Calculated properties

With DFT-r2SCAN, we obtain for monoclinic CaSi₂O₅ (temperature: 600) a κ_L,c(600 K) from DFT (r2SCAN) + phonon BTE of 5.08 W/(m K).

With DFT-r2SCAN, we obtain for monoclinic WNb₂La₂SrO₁₂ [C2/c] (temperature: 600) a κ_L,c(600 K) from DFT (r2SCAN) + phonon BTE of 1.22 W/(m K).